DFT results

DD-PBE0 on HSE06 geometries predicts that the oxygen-oxygen pair (ON–ON) in h-boron nitride (q = -1, S = 1/2, approximately C1 symmetry, experimental lattice) has a total spin population on the B atoms of 0.83 electrons, a total spin population on the N atoms of 0.08 electrons and a total spin population on the O atoms of 0.09 electrons.